Simulation summary

vdW-DF-cx run on WNbS₂TeSe in Pm, No. 6 (remark: doubtful: it includes the strain energy of another functional's geometry) finished: energy of mixing ΔE_mix (reference states: WNbS₂Se₂ and WNbS₂Te₂, both in space group R3m) = -4.978 meV per atom
BEEF-vdW run on LaIr3Zn2 in P6/mmm finished: DOS near EF (about ±0.2 eV) = 0.808 states/eV per atom
HSE06 run on CdSiF₆ in R3̄, No. 148, (101̄0) biaxial strain, ε = -1% finished: c-axis length = 13.44 Å, mass density = 3.996 g/cc, average nearest-neighbor distance = 1.758 Å, distance from fluorine to the closest atom in its first coordination shell = 1.689 Å, maximum distance from F to its first-shell neighbors = 1.690 Å, out-of-plane strain normal to (101̄0) = 0.543 %
PBEsol run on PbCd₃TeSSe₂ in Cm, No. 8 finished: volume per atom = 29.4 Å3/atom
PBEsol run on BaFeO3 in Pm-3m, -1.5% biaxial strain in the (001) plane (remark: without LO-TO splitting) finished: maximum zone-center phonon frequency (no LO-TO splitting) = 474 cm-1
PBEsol run on LuTiNO₂ in I2₁2₁2₁, No. 24 finished: softest optical mode frequency at q = 0 (negative if unstable) = -49.71 cm-1, average ε∞ = 8.094, direction-averaged n(0) = 2.845
r2SCAN run on Na₂PbGeSe₄ in Cm, No. 8, (010) biaxial strain, ε = +2.25% (remark: without LO-TO splitting) finished: maximum zone-center phonon frequency (no LO-TO splitting) = 273 cm-1
RPA@r2SCAN run on Zr₂Rh₂AsP in P4̄m2, No. 115 finished: enthalpy of formation = -1.06 eV/atom
r2SCAN+SOC run on MnTlSn in I4mm, No. 107 finished: calculated band-gap energy = 0.00 eV
PBEsol run on CaLiAuAl in Cmc21 finished: DOS near EF (about ±0.2 eV) = 0.463 states/eV per atom, polycrystalline shear modulus in the Voigt-Reuss-Hill approximation = 21.09 GPa, polycrystalline Young's modulus (Hill) = 54.99 GPa, Poisson's ratio (Voigt–Reuss–Hill average) = 0.304, isotropic aggregate VP = 3.712 km s⁻¹, speed of sound (shear waves, polycrystal) = 1.970 km s⁻¹
PET-MAD-S 1.6 (machine-learned potential) run on Zr₂AgAl in I4/mmm, No. 139 finished: polycrystalline shear modulus in the Voigt-Reuss-Hill approximation = 41.37 GPa, polycrystalline Young's modulus (Hill) = 109.5 GPa, elastic stiffness coefficient c11 = 143.3 GPa, elastic stiffness coefficient c12 = 66.23 GPa, elastic stiffness coefficient c13 = 92.94 GPa, elastic stiffness coefficient c33 = 148.7 GPa
vdW-DF-cx run on Al₂AsSb in P4̄m2, No. 115, (001) biaxial strain, ε = -2.4% finished: calculated lowest direct bandgap = 0.689 eV